Simulation summary

| crystal | case | functional | remark | ¹⁷O QCC (C_Q) [MHz] |
|---|---|---|---|---|
| amorphous InGaZnO4 of low density (4.75 g/cm³) | O atom (bonded to 1 In, 1 Ga and 2 Zn; 3.05 Å from the defect) at an O vacancy (charge 0; the missing O was bonded to 1 In and 2 Ga; nearest metals In at 1.6 Å, Ga at 1.6 Å, Ga at 2.5 Å, Ga at 3.3 Å and Ga at 3.6 Å) | LAK on r2SCAN geometries | such values missed their lab check; a learned potential made the glass; includes a lasting rearrangement of the glass | 2.42 |